crystal  space group  case  method  density of states within about 0.2 eV of the Fermi level [states/eV per atom]
rock salt ZrN(001) surface  Fm-3m, cubic  t$_{film}$ = 13.8 Å  rVV10  0.312